Simulation summary

Q: What does r2SCAN on HSE06 geometries give for Cd substituting for Si (Cd_Si) in α-quartz O2Si (P3221) (charge -1, spin 1/2, about C1 symmetry, nucleus: Si with 4 O at 1.60 to 1.62 Å, 3.51 Å from the atom with the most spin) (remark: the isotropic part lacks core polarization)?
A: The ²⁹Si Fermi contact term is 2.52 MHz and the axial component b of the ²⁹Si hyperfine tensor (A∥ = a + 2b) is -0.39 MHz.